Computed values

| Formula | Space group | System | Theory | Remark | Computed band gap [eV] | measured |
|---|---|---|---|---|---|---|
| Sc-Ni-Al compound ScNiAl2 | #63 | - | DFT (r2SCAN) | - | 0.0 | - |
| SnTe2 (tin ditelluride) | #186 | - | hybrid DFT (HSE06) | - | 0.0 | - |
| La2Pd4Sb2AsP | P-4m2 | 1 + 1 superlattice | HISS+SOC | - | 0.0 | - |
| TiRh3 | Pm-3m | - | OFR2 | - | 0.0 | band gap = 0 eV (a metal, no gap) |
| CrMnO4 (chromium manganese oxide) | #63 | - | PBEsol+DMFT | not the ground state | 1.1 | - |
| Ti2PSe2 | - | sheet, two layers, turned 180°, Se over P | HSE06+D3(BJ) | - | 0.0 | - |
| RuN2 (ruthenium dinitride) | #58 | - | PBEsol+DMFT | - | 0.0 | - |
| ordered Cu2GeSe1.5S1.5 | #25 | 2/2 SL | DFT (PBEsol) | - | 0.0 | - |
| NbMoAs4 | P2/m | 1 + 1 superlattice | PBEsol+DMFT | - | 0.0 | - |
| GaN (gallium(III) nitride) | - | - | hybrid DFT (HSE06) | - | 3.3 | band gap = 3.4 eV (2H) |
| Au-Cu-In compound Au3CuIn | #156 | - | hybrid DFT (HSE06) | - | 0.0 | - |
| Ba2PtCuSb2 (barium platinum copper antimonide) | #187 | - | rSCAN | - | 0.0 | - |
| LiLaCu2P2 (lithium lanthanum copper phosphide) | #164 | - | DFT (PBEsol) | - | 0.0 | - |
| NiPtAuZn | P4/mmm | 1 + 1 superlattice | DFT (LDA) | - | 0.0 | - |
| LaLuK2F8 | P4/mmm | 1 + 1 superlattice | HSE03 | - | 8.3 | - |
| GdZn2Ge2 | I4/mmm | - | DFT (r2SCAN) | - | 0.0 | - |